Computed values

Ir(111) with a quarter monolayer of O adsorbed at fcc hollows in a (2×2) pattern, Si atom (in ClSi; bonded to Cl, and to O and 2 Ir of the surface) of reacted SiH3Cl (split into ClSi (on Ir and O), 2 × H (on Ir) and OH (with O from the slab, with no bond to the surface)), coverage = 0.98/nm2
functional: r2SCAN+rVV10
remark: other products may be lower
interatomic distance between bonded Si and Cl atoms: 2.04 Å
Si(adsorbate)-O(surface) bond distance: 1.63 Å
minimum adsorbate–substrate bond length d(Si–Ir): 2.34 Å
distance from Si to the farthest surface Ir atom bonded to it: 2.35 Å
height along the surface normal, measured from the adsorbate-free slab's topmost heavy atom: 0.8 Å

amorphous InGaZnO4 surface at a coverage of 6.9 OH per nm², Si atom (in Cl4Si2; bonded to Cl and Si, and to 2 O of the surface) of the adsorbed product of the step O-H* + O-Si(SiCl3)Cl2* → (O)2Si(SiCl3)Cl* + HCl (earlier: Si2Cl6 binds at O-H and loses Cl as HCl; SiCl3 = trichlorosilyl), coverage = 0.86/nm2
functional: r2SCAN+rVV10
remark: one small patch, and a learned potential made the glass; the surface is metastable, as it has a lower form; the product may have lower forms
interatomic distance between bonded Si and Cl atoms: 2.12 Å
interatomic distance between bonded Si atoms: 2.33 Å
minimum adsorbate–substrate bond length d(Si–O): 1.60 Å
distance from Si to the farthest surface O atom bonded to it: 1.61 Å
height along the surface normal, measured from the adsorbate-free slab's topmost heavy atom: 0.1 Å